At the DFT (PBEsol) level, CaZn4S5 (I-4m2) (on the lattice of CaZn4Se5) shows a lowest optical phonon at the zone centre (negative if imaginary) of 48.27 cm⁻¹, a mean electronic relative permittivity of 5.724, a long-wavelength refractive index (mean over directions) of 2.393 and a birefringence (extraordinary less ordinary index) of -0.022.